Simulation summary

formula & symmetry & functional & HSE06 adsorption energy of CH3 [eV] \\
\hline
orthorhombic RuIrSn8(010) surface & C222 & the study of adsorption in HSE06 (starting from r2SCAN's structures) & 0.60 \\